r²SCAN run on Ta10SiGe in C2/m (remark: doubtful) finished: E_mix (ref. Ta5Ge and Ta5Si, both Cmmm) = 0.896 meV/atom